Relaxed structures from a DFT study of Mo(PF3)6 adsorbed on Si-terminated tetragonal MoSi2(112) precovered with 2.4 H per nm²

They can include metastable forms and reference structures, such as a clean host or a free molecule. Learned potentials proposed many of the starting structures, and made any amorphous part.

A slab (H4Mo32Si80), relaxed in rev-vdW-DF2 with the first 64 atoms held:
116
Lattice="12.8556 0 0 -0.0108 12.8556 0 0 0 22.5" pbc="T T F"
Si 0.033 0.033 6
Si 6.461 0.033 6
Si 3.244 3.247 6
Si 9.672 3.247 6
Si 0.028 6.461 6
Si 6.456 6.461 6
Si 3.239 9.675 6
Si 9.667 9.675 6
Si 4.03 0.817 6.673
Si 10.458 0.817 6.673
Si 0.814 4.031 6.673
Si 7.242 4.031 6.673
Si 4.025 7.245 6.673
Si 10.453 7.245 6.673
Si 0.808 10.459 6.673
Si 7.236 10.459 6.673
Mo 1.63 1.631 7.321
Mo 8.058 1.631 7.321
Mo 4.841 4.845 7.321
Mo 11.269 4.845 7.321
Mo 1.624 8.059 7.321
Mo 8.052 8.059 7.321
Mo 4.836 11.273 7.321
Mo 11.263 11.273 7.321
Si 5.657 2.445 7.968
Si 12.085 2.445 7.968
Si 2.44 5.659 7.968
Si 8.868 5.659 7.968
Si 5.652 8.873 7.968
Si 12.079 8.873 7.968
Si 2.435 12.087 7.968
Si 8.863 12.087 7.968
Si 0.015 0.015 8.641
Si 6.443 0.015 8.641
Si 3.226 3.229 8.641
Si 9.654 3.229 8.641
Si 0.01 6.443 8.641
Si 6.438 6.443 8.641
Si 3.221 9.657 8.641
Si 9.649 9.657 8.641
Mo 4.042 0.829 9.289
Mo 10.47 0.829 9.289
Mo 0.826 4.043 9.289
Mo 7.253 4.043 9.289
Mo 4.037 7.257 9.289
Mo 10.465 7.257 9.289
Mo 0.82 10.471 9.289
Mo 7.248 10.471 9.289
Si 1.642 1.643 9.937
Si 8.069 1.643 9.937
Si 4.853 4.857 9.937
Si 11.281 4.857 9.937
Si 1.636 8.071 9.937
Si 8.064 8.071 9.937
Si 4.847 11.285 9.937
Si 11.275 11.285 9.937
Si 5.639 2.427 10.609
Si 12.066 2.427 10.609
Si 2.422 5.641 10.609
Si 8.85 5.641 10.609
Si 5.633 8.855 10.609
Si 12.061 8.855 10.609
Si 2.417 12.069 10.609
Si 8.845 12.069 10.609
Mo 0.017 0.017 11.251
Mo 6.446 0.017 11.262
Mo 3.23 3.231 11.262
Mo 9.655 3.231 11.251
Mo 0.013 6.445 11.262
Mo 6.439 6.444 11.251
Mo 3.222 9.659 11.251
Mo 9.652 9.659 11.262
Si 10.455 0.814 11.848
Si 7.238 4.028 11.848
Si 4.022 7.242 11.848
Si 0.805 10.456 11.848
Si 4.026 0.812 11.862
Si 0.809 4.026 11.862
Si 10.448 7.24 11.862
Si 7.231 10.454 11.863
Si 8.057 1.628 12.72
Si 4.84 4.842 12.719
Si 1.624 8.056 12.72
Si 11.262 11.27 12.72
Si 1.637 1.634 12.775
Si 11.276 4.848 12.776
Si 8.06 8.062 12.776
Si 4.843 11.275 12.776
Mo 12.056 2.414 13.147
Mo 8.84 5.628 13.147
Mo 5.623 8.842 13.147
Mo 2.406 12.056 13.146
Mo 5.623 2.411 13.161
Mo 2.406 5.625 13.161
Mo 12.045 8.839 13.161
Mo 8.829 12.053 13.16
Si 0.043 0.033 13.854
Si 6.463 0.012 13.855
Si 3.246 3.225 13.855
Si 9.682 3.247 13.854
Si 0.03 6.44 13.856
Si 6.466 6.461 13.854
Si 3.25 9.675 13.854
Si 9.669 9.653 13.855
Si 10.432 0.764 14.306
Si 7.216 3.977 14.306
Si 4 7.191 14.306
Si 0.783 10.406 14.306
Si 4.052 0.711 14.479
Si 0.835 3.925 14.48
Si 10.474 7.139 14.479
Si 7.257 10.352 14.48
H 4.056 0.751 15.988
H 0.839 3.964 15.988
H 10.476 7.18 15.987
H 7.264 10.394 15.989

A slab (H4Mo32Si80), relaxed in rev-vdW-DF2 with the first 64 atoms held:
116
Lattice="12.8556 0 0 -0.0108 12.8556 0 0 0 22.5" pbc="T T F"
Si 0.033 0.033 6
Si 6.461 0.033 6
Si 3.244 3.247 6
Si 9.672 3.247 6
Si 0.028 6.461 6
Si 6.456 6.461 6
Si 3.239 9.675 6
Si 9.667 9.675 6
Si 4.03 0.817 6.673
Si 10.458 0.817 6.673
Si 0.814 4.031 6.673
Si 7.242 4.031 6.673
Si 4.025 7.245 6.673
Si 10.453 7.245 6.673
Si 0.808 10.459 6.673
Si 7.236 10.459 6.673
Mo 1.63 1.631 7.321
Mo 8.058 1.631 7.321
Mo 4.841 4.845 7.321
Mo 11.269 4.845 7.321
Mo 1.624 8.059 7.321
Mo 8.052 8.059 7.321
Mo 4.836 11.273 7.321
Mo 11.263 11.273 7.321
Si 5.657 2.445 7.968
Si 12.085 2.445 7.968
Si 2.44 5.659 7.968
Si 8.868 5.659 7.968
Si 5.652 8.873 7.968
Si 12.079 8.873 7.968
Si 2.435 12.087 7.968
Si 8.863 12.087 7.968
Si 0.015 0.015 8.641
Si 6.443 0.015 8.641
Si 3.226 3.229 8.641
Si 9.654 3.229 8.641
Si 0.01 6.443 8.641
Si 6.438 6.443 8.641
Si 3.221 9.657 8.641
Si 9.649 9.657 8.641
Mo 4.042 0.829 9.289
Mo 10.47 0.829 9.289
Mo 0.826 4.043 9.289
Mo 7.253 4.043 9.289
Mo 4.037 7.257 9.289
Mo 10.465 7.257 9.289
Mo 0.82 10.471 9.289
Mo 7.248 10.471 9.289
Si 1.642 1.643 9.937
Si 8.069 1.643 9.937
Si 4.853 4.857 9.937
Si 11.281 4.857 9.937
Si 1.636 8.071 9.937
Si 8.064 8.071 9.937
Si 4.847 11.285 9.937
Si 11.275 11.285 9.937
Si 5.639 2.427 10.609
Si 12.066 2.427 10.609
Si 2.422 5.641 10.609
Si 8.85 5.641 10.609
Si 5.633 8.855 10.609
Si 12.061 8.855 10.609
Si 2.417 12.069 10.609
Si 8.845 12.069 10.609
Mo 0.023 0.013 11.257
Mo 6.45 0.013 11.257
Mo 3.224 3.237 11.257
Mo 9.652 3.237 11.257
Mo 0.017 6.441 11.257
Mo 6.445 6.441 11.257
Mo 3.218 9.665 11.257
Mo 9.646 9.665 11.257
Si 4.026 0.812 11.841
Si 10.453 0.813 11.841
Si 4.02 7.241 11.841
Si 10.449 7.24 11.841
Si 0.812 4.029 11.86
Si 7.239 4.029 11.86
Si 0.806 10.457 11.86
Si 7.235 10.457 11.86
Si 1.618 1.643 12.746
Si 8.046 1.642 12.746
Si 4.852 4.833 12.746
Si 11.279 4.834 12.746
Si 1.613 8.07 12.746
Si 8.04 8.071 12.746
Si 4.846 11.262 12.746
Si 11.274 11.261 12.746
Mo 5.622 2.41 13.153
Mo 12.05 2.41 13.153
Mo 2.414 5.633 13.162
Mo 8.842 5.633 13.162
Mo 5.616 8.838 13.153
Mo 12.044 8.838 13.153
Mo 2.409 12.06 13.162
Mo 8.836 12.061 13.162
Si 0.049 0.005 13.852
Si 6.475 0.007 13.852
Si 3.215 3.265 13.852
Si 9.644 3.263 13.852
Si 0.042 6.435 13.852
Si 6.472 6.433 13.852
Si 3.211 9.691 13.852
Si 9.638 9.693 13.852
Si 3.991 0.792 14.293
Si 10.426 0.785 14.293
Si 3.993 7.212 14.293
Si 10.414 7.22 14.293
Si 0.761 3.994 14.476
Si 7.197 3.985 14.477
Si 0.765 10.412 14.476
Si 7.183 10.422 14.477
H 0.791 4.017 15.985
H 7.224 4.012 15.985
H 0.791 10.439 15.985
H 7.213 10.446 15.985

A slab (H4Mo32Si80), relaxed in rev-vdW-DF2 with the first 64 atoms held:
116
Lattice="12.8556 0 0 -0.0108 12.8556 0 0 0 22.5" pbc="T T F"
Si 0.033 0.033 6
Si 6.461 0.033 6
Si 3.244 3.247 6
Si 9.672 3.247 6
Si 0.028 6.461 6
Si 6.456 6.461 6
Si 3.239 9.675 6
Si 9.667 9.675 6
Si 4.03 0.817 6.673
Si 10.458 0.817 6.673
Si 0.814 4.031 6.673
Si 7.242 4.031 6.673
Si 4.025 7.245 6.673
Si 10.453 7.245 6.673
Si 0.808 10.459 6.673
Si 7.236 10.459 6.673
Mo 1.63 1.631 7.321
Mo 8.058 1.631 7.321
Mo 4.841 4.845 7.321
Mo 11.269 4.845 7.321
Mo 1.624 8.059 7.321
Mo 8.052 8.059 7.321
Mo 4.836 11.273 7.321
Mo 11.263 11.273 7.321
Si 5.657 2.445 7.968
Si 12.085 2.445 7.968
Si 2.44 5.659 7.968
Si 8.868 5.659 7.968
Si 5.652 8.873 7.968
Si 12.079 8.873 7.968
Si 2.435 12.087 7.968
Si 8.863 12.087 7.968
Si 0.015 0.015 8.641
Si 6.443 0.015 8.641
Si 3.226 3.229 8.641
Si 9.654 3.229 8.641
Si 0.01 6.443 8.641
Si 6.438 6.443 8.641
Si 3.221 9.657 8.641
Si 9.649 9.657 8.641
Mo 4.042 0.829 9.289
Mo 10.47 0.829 9.289
Mo 0.826 4.043 9.289
Mo 7.253 4.043 9.289
Mo 4.037 7.257 9.289
Mo 10.465 7.257 9.289
Mo 0.82 10.471 9.289
Mo 7.248 10.471 9.289
Si 1.642 1.643 9.937
Si 8.069 1.643 9.937
Si 4.853 4.857 9.937
Si 11.281 4.857 9.937
Si 1.636 8.071 9.937
Si 8.064 8.071 9.937
Si 4.847 11.285 9.937
Si 11.275 11.285 9.937
Si 5.639 2.427 10.609
Si 12.066 2.427 10.609
Si 2.422 5.641 10.609
Si 8.85 5.641 10.609
Si 5.633 8.855 10.609
Si 12.061 8.855 10.609
Si 2.417 12.069 10.609
Si 8.845 12.069 10.609
Mo 6.44 6.443 11.25
Mo 0.026 0.014 11.26
Mo 6.439 0.021 11.261
Mo 3.235 3.233 11.262
Mo 9.653 3.231 11.256
Mo 0.014 6.449 11.263
Mo 9.655 9.65 11.26
Mo 3.222 9.667 11.254
Si 4.027 0.814 11.837
Si 7.237 4.029 11.841
Si 4.021 7.242 11.845
Si 0.806 10.458 11.842
Si 10.457 0.815 11.866
Si 0.808 4.031 11.862
Si 10.446 7.245 11.861
Si 7.235 10.45 11.862
Si 8.066 1.614 12.735
Si 4.845 4.843 12.725
Si 1.626 8.059 12.73
Si 11.252 11.278 12.742
Si 1.625 1.642 12.752
Si 11.271 4.845 12.763
Si 8.059 8.056 12.771
Si 4.851 11.258 12.751
Mo 12.062 2.424 13.124
Mo 5.624 8.838 13.146
Mo 8.842 12.057 13.122
Mo 5.623 2.405 13.185
Mo 2.405 5.629 13.161
Mo 8.842 5.624 13.156
Mo 12.044 8.842 13.169
Mo 2.395 12.053 13.184
Si 6.462 6.456 13.848
Si 0.003 0.067 13.853
Si 9.719 3.207 13.853
Si 3.219 3.253 13.852
Si 0.032 6.43 13.852
Si 3.247 9.656 13.851
Si 9.666 9.668 13.853
Si 6.496 12.836 13.857
Si 4.038 0.73 14.292
Si 7.262 3.969 14.293
Si 4.01 7.177 14.309
Si 0.763 10.395 14.304
Si 10.442 0.749 14.476
Si 0.819 3.917 14.486
Si 10.497 7.117 14.476
Si 7.266 10.362 14.47
H 10.467 0.79 15.984
H 0.85 3.975 15.993
H 10.488 7.168 15.984
H 7.257 10.397 15.979

A slab (H4Mo32Si80), relaxed in rev-vdW-DF2 with the first 64 atoms held:
116
Lattice="12.8556 0 0 -0.0108 12.8556 0 0 0 22.5" pbc="T T F"
Si 0.033 0.033 6
Si 6.461 0.033 6
Si 3.244 3.247 6
Si 9.672 3.247 6
Si 0.028 6.461 6
Si 6.456 6.461 6
Si 3.239 9.675 6
Si 9.667 9.675 6
Si 4.03 0.817 6.673
Si 10.458 0.817 6.673
Si 0.814 4.031 6.673
Si 7.242 4.031 6.673
Si 4.025 7.245 6.673
Si 10.453 7.245 6.673
Si 0.808 10.459 6.673
Si 7.236 10.459 6.673
Mo 1.63 1.631 7.321
Mo 8.058 1.631 7.321
Mo 4.841 4.845 7.321
Mo 11.269 4.845 7.321
Mo 1.624 8.059 7.321
Mo 8.052 8.059 7.321
Mo 4.836 11.273 7.321
Mo 11.263 11.273 7.321
Si 5.657 2.445 7.968
Si 12.085 2.445 7.968
Si 2.44 5.659 7.968
Si 8.868 5.659 7.968
Si 5.652 8.873 7.968
Si 12.079 8.873 7.968
Si 2.435 12.087 7.968
Si 8.863 12.087 7.968
Si 0.015 0.015 8.641
Si 6.443 0.015 8.641
Si 3.226 3.229 8.641
Si 9.654 3.229 8.641
Si 0.01 6.443 8.641
Si 6.438 6.443 8.641
Si 3.221 9.657 8.641
Si 9.649 9.657 8.641
Mo 4.042 0.829 9.289
Mo 10.47 0.829 9.289
Mo 0.826 4.043 9.289
Mo 7.253 4.043 9.289
Mo 4.037 7.257 9.289
Mo 10.465 7.257 9.289
Mo 0.82 10.471 9.289
Mo 7.248 10.471 9.289
Si 1.642 1.643 9.937
Si 8.069 1.643 9.937
Si 4.853 4.857 9.937
Si 11.281 4.857 9.937
Si 1.636 8.071 9.937
Si 8.064 8.071 9.937
Si 4.847 11.285 9.937
Si 11.275 11.285 9.937
Si 5.639 2.427 10.609
Si 12.066 2.427 10.609
Si 2.422 5.641 10.609
Si 8.85 5.641 10.609
Si 5.633 8.855 10.609
Si 12.061 8.855 10.609
Si 2.417 12.069 10.609
Si 8.845 12.069 10.609
Mo 0.015 0.025 11.253
Mo 6.447 0.02 11.264
Mo 3.233 3.227 11.256
Mo 9.664 3.229 11.252
Mo 0.008 6.449 11.256
Mo 6.436 6.443 11.256
Mo 3.221 9.656 11.256
Mo 9.654 9.66 11.263
Si 10.455 0.816 11.844
Si 0.807 4.025 11.838
Si 7.238 4.026 11.844
Si 0.805 10.456 11.844
Si 4.027 0.814 11.861
Si 4.024 7.243 11.865
Si 10.449 7.242 11.86
Si 7.234 10.456 11.861
Si 8.059 1.632 12.734
Si 4.827 4.854 12.739
Si 1.633 8.045 12.739
Si 11.265 11.274 12.731
Si 1.645 1.62 12.754
Si 11.258 4.859 12.757
Si 8.053 8.061 12.762
Si 4.838 11.272 12.759
Mo 5.631 8.853 13.125
Mo 5.628 2.414 13.162
Mo 12.049 2.41 13.177
Mo 2.406 5.624 13.154
Mo 8.83 5.632 13.15
Mo 12.049 8.844 13.162
Mo 2.408 12.048 13.151
Mo 8.828 12.052 13.167
Si 0.037 0.022 13.851
Si 6.45 0.015 13.852
Si 3.264 3.212 13.851
Si 9.661 3.248 13.851
Si -0.002 6.475 13.85
Si 6.431 6.5 13.855
Si 3.277 9.649 13.855
Si 9.653 9.66 13.852
Si 10.409 0.754 14.315
Si 0.8 3.995 14.29
Si 7.18 4.025 14.297
Si 0.798 10.399 14.297
Si 4.027 0.732 14.479
Si 3.994 7.215 14.467
Si 10.388 7.22 14.478
Si 7.193 10.399 14.486
H 4.031 0.781 15.987
H 3.998 7.22 15.976
H 10.43 7.231 15.986
H 7.241 10.449 15.994

A slab (F18H4Mo33P6Si80), relaxed in rev-vdW-DF2 with the first 64 atoms held:
141
Lattice="12.8556 0 0 -0.0108 12.8556 0 0 0 30" pbc="T T F"
Si 0.033 0.033 6
Si 6.461 0.033 6
Si 3.244 3.247 6
Si 9.672 3.247 6
Si 0.028 6.461 6
Si 6.456 6.461 6
Si 3.239 9.675 6
Si 9.667 9.675 6
Si 4.03 0.817 6.673
Si 10.458 0.817 6.673
Si 0.814 4.031 6.673
Si 7.242 4.031 6.673
Si 4.025 7.245 6.673
Si 10.453 7.245 6.673
Si 0.808 10.459 6.673
Si 7.236 10.459 6.673
Mo 1.63 1.631 7.321
Mo 8.058 1.631 7.321
Mo 4.841 4.845 7.321
Mo 11.269 4.845 7.321
Mo 1.624 8.059 7.321
Mo 8.052 8.059 7.321
Mo 4.836 11.273 7.321
Mo 11.263 11.273 7.321
Si 5.657 2.445 7.968
Si 12.085 2.445 7.968
Si 2.44 5.659 7.968
Si 8.868 5.659 7.968
Si 5.652 8.873 7.968
Si 12.079 8.873 7.968
Si 2.435 12.087 7.968
Si 8.863 12.087 7.968
Si 0.015 0.015 8.641
Si 6.443 0.015 8.641
Si 3.226 3.229 8.641
Si 9.654 3.229 8.641
Si 0.01 6.443 8.641
Si 6.438 6.443 8.641
Si 3.221 9.657 8.641
Si 9.649 9.657 8.641
Mo 4.042 0.829 9.289
Mo 10.47 0.829 9.289
Mo 0.826 4.043 9.289
Mo 7.253 4.043 9.289
Mo 4.037 7.257 9.289
Mo 10.465 7.257 9.289
Mo 0.82 10.471 9.289
Mo 7.248 10.471 9.289
Si 1.642 1.643 9.937
Si 8.069 1.643 9.937
Si 4.853 4.857 9.937
Si 11.281 4.857 9.937
Si 1.636 8.071 9.937
Si 8.064 8.071 9.937
Si 4.847 11.285 9.937
Si 11.275 11.285 9.937
Si 5.639 2.427 10.609
Si 12.066 2.427 10.609
Si 2.422 5.641 10.609
Si 8.85 5.641 10.609
Si 5.633 8.855 10.609
Si 12.061 8.855 10.609
Si 2.417 12.069 10.609
Si 8.845 12.069 10.609
Mo 0.023 0.013 11.257
Mo 6.451 0.013 11.258
Mo 3.224 3.237 11.258
Mo 9.652 3.237 11.258
Mo 0.018 6.44 11.257
Mo 6.445 6.44 11.258
Mo 3.219 9.664 11.257
Mo 9.646 9.665 11.257
Si 4.026 0.813 11.84
Si 10.454 0.812 11.841
Si 4.02 7.241 11.841
Si 10.447 7.24 11.841
Si 0.812 4.029 11.862
Si 7.239 4.029 11.861
Si 0.806 10.456 11.852
Si 7.234 10.457 11.861
Si 1.619 1.642 12.746
Si 8.046 1.642 12.746
Si 4.852 4.833 12.746
Si 11.28 4.833 12.744
Si 1.614 8.069 12.748
Si 8.041 8.069 12.745
Si 4.847 11.261 12.745
Si 11.273 11.263 12.746
Mo 12.044 8.838 13.148
Mo 5.622 2.41 13.153
Mo 12.05 2.41 13.154
Mo 2.413 5.633 13.163
Mo 8.842 5.633 13.163
Mo 5.617 8.838 13.154
Mo 2.408 12.06 13.159
Mo 8.837 12.06 13.163
Si 0.049 0.008 13.852
Si 6.478 0.004 13.854
Si 3.216 3.263 13.854
Si 9.644 3.264 13.853
Si 0.043 6.433 13.852
Si 6.473 6.433 13.854
Si 3.215 9.691 13.853
Si 9.64 9.689 13.852
Si 4 0.782 14.292
Si 10.422 0.788 14.292
Si 3.997 7.208 14.293
Si 10.425 7.21 14.294
Si 0.763 10.415 14.443
Si 0.77 3.985 14.482
Si 7.197 3.985 14.478
Si 7.196 10.409 14.481
H 0.796 4.015 15.991
H 7.223 4.011 15.986
H 0.789 10.439 15.957
H 7.226 10.437 15.99
F 0.509 7.877 16.99
F 1.249 0.042 17.181
F 11.019 9.544 17.157
F 11.411 11.893 17.151
F 2.754 8.622 17.293
F 3.152 11.479 17.334
P 1.413 8.506 18.12
P 11.548 10.665 18.134
P 1.926 11.93 18.218
F 1.753 7.158 18.871
F 10.198 10.894 18.927
F 2.686 0.189 19.053
Mo 0.645 10.332 19.44
F 11.471 7.632 19.864
F 12.297 0.602 20.042
P 12.266 8.739 20.668
P 12.787 12.147 20.773
F 3.286 8.663 20.884
P 2.466 10.01 20.916
F 3.691 11.003 20.904
F 11.099 9.176 21.63
F 0.16 7.771 21.666
F 11.589 11.998 21.783
F 0.956 12.836 21.757
F 2.178 10.045 22.467

A slab (F18H4Mo33P6Si80), relaxed in rev-vdW-DF2 with the first 64 atoms held:
141
Lattice="12.8556 0 0 -0.0108 12.8556 0 0 0 30" pbc="T T F"
Si 0.033 0.033 6
Si 6.461 0.033 6
Si 3.244 3.247 6
Si 9.672 3.247 6
Si 0.028 6.461 6
Si 6.456 6.461 6
Si 3.239 9.675 6
Si 9.667 9.675 6
Si 4.03 0.817 6.673
Si 10.458 0.817 6.673
Si 0.814 4.031 6.673
Si 7.242 4.031 6.673
Si 4.025 7.245 6.673
Si 10.453 7.245 6.673
Si 0.808 10.459 6.673
Si 7.236 10.459 6.673
Mo 1.63 1.631 7.321
Mo 8.058 1.631 7.321
Mo 4.841 4.845 7.321
Mo 11.269 4.845 7.321
Mo 1.624 8.059 7.321
Mo 8.052 8.059 7.321
Mo 4.836 11.273 7.321
Mo 11.263 11.273 7.321
Si 5.657 2.445 7.968
Si 12.085 2.445 7.968
Si 2.44 5.659 7.968
Si 8.868 5.659 7.968
Si 5.652 8.873 7.968
Si 12.079 8.873 7.968
Si 2.435 12.087 7.968
Si 8.863 12.087 7.968
Si 0.015 0.015 8.641
Si 6.443 0.015 8.641
Si 3.226 3.229 8.641
Si 9.654 3.229 8.641
Si 0.01 6.443 8.641
Si 6.438 6.443 8.641
Si 3.221 9.657 8.641
Si 9.649 9.657 8.641
Mo 4.042 0.829 9.289
Mo 10.47 0.829 9.289
Mo 0.826 4.043 9.289
Mo 7.253 4.043 9.289
Mo 4.037 7.257 9.289
Mo 10.465 7.257 9.289
Mo 0.82 10.471 9.289
Mo 7.248 10.471 9.289
Si 1.642 1.643 9.937
Si 8.069 1.643 9.937
Si 4.853 4.857 9.937
Si 11.281 4.857 9.937
Si 1.636 8.071 9.937
Si 8.064 8.071 9.937
Si 4.847 11.285 9.937
Si 11.275 11.285 9.937
Si 5.639 2.427 10.609
Si 12.066 2.427 10.609
Si 2.422 5.641 10.609
Si 8.85 5.641 10.609
Si 5.633 8.855 10.609
Si 12.061 8.855 10.609
Si 2.417 12.069 10.609
Si 8.845 12.069 10.609
Mo 0.013 0.023 11.257
Mo 6.44 0.023 11.257
Mo 3.234 3.227 11.258
Mo 9.661 3.228 11.257
Mo 0.007 6.451 11.258
Mo 6.435 6.451 11.258
Mo 3.229 9.655 11.258
Mo 9.656 9.654 11.258
Si 0.81 4.026 11.841
Si 7.237 4.026 11.841
Si 0.804 10.454 11.841
Si 7.232 10.453 11.841
Si 4.029 0.815 11.862
Si 10.456 0.815 11.852
Si 4.023 7.243 11.861
Si 10.451 7.243 11.862
Si 1.64 1.621 12.746
Si 8.067 1.622 12.748
Si 4.829 4.856 12.746
Si 11.257 4.857 12.745
Si 1.635 8.047 12.746
Si 8.062 8.048 12.745
Si 4.823 11.284 12.744
Si 11.253 11.284 12.747
Mo 8.827 12.051 13.148
Mo 5.631 2.418 13.163
Mo 12.058 2.418 13.159
Mo 2.405 5.624 13.154
Mo 8.832 5.624 13.154
Mo 5.625 8.847 13.163
Mo 12.052 8.847 13.164
Mo 2.4 12.052 13.154
Si 0.007 0.05 13.852
Si 6.43 0.051 13.852
Si 3.258 3.222 13.854
Si 9.686 3.224 13.852
Si -0.004 6.48 13.854
Si 6.426 6.48 13.854
Si 3.255 9.649 13.853
Si 9.679 9.651 13.853
Si 0.768 4.011 14.292
Si 7.198 4.009 14.292
Si 0.774 10.428 14.293
Si 7.193 10.44 14.294
Si 10.408 0.778 14.443
Si 3.972 0.785 14.482
Si 3.973 7.206 14.478
Si 10.391 7.215 14.482
H 4.007 0.808 15.991
H 10.434 0.798 15.957
H 4.001 7.23 15.986
H 10.423 7.24 15.991
F 10.08 11.05 17.041
F 8.284 2.28 17.114
F 10.948 3.299 17.247
F 12.328 11.815 17.248
F 7.813 12.799 17.16
F 12.785 1.777 17.265
P 8.368 1.069 18.124
P 11.021 11.704 18.127
P 11.628 2.259 18.22
F 7.015 1.354 18.887
F 11.402 10.372 18.885
F 12.479 3.296 19.055
Mo 10.31 0.695 19.447
F 8.633 10.635 20.146
F 8.648 3.581 20.269
F 0.744 0.81 20.432
P 9.019 12.048 20.742
P 9.634 2.483 20.835
P 12.162 0.316 20.863
F 7.579 12.467 21.229
F 12.546 11.694 21.251
F 10.72 3.461 21.425
F 9.571 11.548 22.135
F 8.869 2.184 22.184
F 12.157 0.918 22.323

A slab (F18H4Mo33P6Si80), relaxed in rev-vdW-DF2 with the first 64 atoms held:
141
Lattice="12.8556 0 0 -0.0108 12.8556 0 0 0 30" pbc="T T F"
Si 0.033 0.033 6
Si 6.461 0.033 6
Si 3.244 3.247 6
Si 9.672 3.247 6
Si 0.028 6.461 6
Si 6.456 6.461 6
Si 3.239 9.675 6
Si 9.667 9.675 6
Si 4.03 0.817 6.673
Si 10.458 0.817 6.673
Si 0.814 4.031 6.673
Si 7.242 4.031 6.673
Si 4.025 7.245 6.673
Si 10.453 7.245 6.673
Si 0.808 10.459 6.673
Si 7.236 10.459 6.673
Mo 1.63 1.631 7.321
Mo 8.058 1.631 7.321
Mo 4.841 4.845 7.321
Mo 11.269 4.845 7.321
Mo 1.624 8.059 7.321
Mo 8.052 8.059 7.321
Mo 4.836 11.273 7.321
Mo 11.263 11.273 7.321
Si 5.657 2.445 7.968
Si 12.085 2.445 7.968
Si 2.44 5.659 7.968
Si 8.868 5.659 7.968
Si 5.652 8.873 7.968
Si 12.079 8.873 7.968
Si 2.435 12.087 7.968
Si 8.863 12.087 7.968
Si 0.015 0.015 8.641
Si 6.443 0.015 8.641
Si 3.226 3.229 8.641
Si 9.654 3.229 8.641
Si 0.01 6.443 8.641
Si 6.438 6.443 8.641
Si 3.221 9.657 8.641
Si 9.649 9.657 8.641
Mo 4.042 0.829 9.289
Mo 10.47 0.829 9.289
Mo 0.826 4.043 9.289
Mo 7.253 4.043 9.289
Mo 4.037 7.257 9.289
Mo 10.465 7.257 9.289
Mo 0.82 10.471 9.289
Mo 7.248 10.471 9.289
Si 1.642 1.643 9.937
Si 8.069 1.643 9.937
Si 4.853 4.857 9.937
Si 11.281 4.857 9.937
Si 1.636 8.071 9.937
Si 8.064 8.071 9.937
Si 4.847 11.285 9.937
Si 11.275 11.285 9.937
Si 5.639 2.427 10.609
Si 12.066 2.427 10.609
Si 2.422 5.641 10.609
Si 8.85 5.641 10.609
Si 5.633 8.855 10.609
Si 12.061 8.855 10.609
Si 2.417 12.069 10.609
Si 8.845 12.069 10.609
Mo 0.023 0.014 11.256
Mo 6.45 0.012 11.258
Mo 3.224 3.237 11.258
Mo 9.652 3.237 11.258
Mo 0.018 6.44 11.258
Mo 6.446 6.441 11.258
Mo 3.219 9.664 11.256
Mo 9.646 9.665 11.258
Si 4.027 0.812 11.84
Si 10.453 0.814 11.842
Si 4.021 7.24 11.841
Si 10.449 7.239 11.84
Si 0.812 4.029 11.862
Si 7.239 4.029 11.861
Si 0.805 10.457 11.852
Si 7.235 10.456 11.861
Si 1.618 1.642 12.747
Si 8.047 1.642 12.746
Si 4.852 4.833 12.747
Si 11.28 4.834 12.745
Si 1.615 8.069 12.746
Si 8.04 8.07 12.746
Si 4.847 11.263 12.745
Si 11.274 11.262 12.746
Mo 12.045 8.837 13.148
Mo 5.623 2.409 13.153
Mo 12.049 2.411 13.154
Mo 2.414 5.633 13.164
Mo 8.842 5.633 13.163
Mo 5.616 8.839 13.153
Mo 2.408 12.06 13.159
Mo 8.837 12.061 13.163
Si 3.218 9.69 13.85
Si 0.05 0.004 13.851
Si 6.478 0.006 13.854
Si 3.215 3.263 13.854
Si 9.648 3.262 13.854
Si 0.044 6.436 13.856
Si 6.473 6.431 13.852
Si 9.641 9.691 13.853
Si 3.991 0.792 14.291
Si 10.439 0.772 14.296
Si 4.001 7.206 14.294
Si 10.414 7.221 14.29
Si 0.78 10.398 14.443
Si 0.761 3.994 14.482
Si 7.209 3.974 14.478
Si 7.183 10.422 14.481
H 0.793 4.017 15.991
H 7.229 4.006 15.986
H 0.804 10.429 15.956
H 7.214 10.444 15.99
F 11.18 11.105 16.936
F 1.153 7.834 17.111
F 3.032 9.298 17.222
F 0.495 0.171 17.26
F 11.271 8.753 17.313
F 2.698 12.144 17.351
P 1.857 8.793 18.148
P 11.515 10.099 18.104
P 1.413 12.23 18.259
F 10.112 10.168 18.828
F 2.682 7.688 18.919
F 1.879 0.613 19.135
Mo 0.605 10.342 19.453
F 11.34 0.085 19.996
F 3.918 10.789 20.134
F 0.447 7.137 20.717
F 11.159 8.158 20.772
P 12.679 8.581 20.824
P 2.522 10.509 20.823
P 12.203 11.861 20.754
F 2.962 9.262 21.685
F 11.076 11.319 21.718
F 0.049 12.836 21.772
F 2.625 11.598 21.957
F 12.797 8.749 22.389
